Calculated properties

crystal, space group, method, remark, result
cubic PtAu, Pm-3m, DFT (PBE), -, cell volume per atom 17 Å3/atom
trigonal RuIrCo, P3m1, AM05, doubtful: it includes the strain energy of another functional's geometry, heat of formation 0.1 eV per atom